Computed values

* Al3 Ga5 O16 Zn4 (space group Pmma, No. 51): HSE06 computed least direct gap 4.79 eV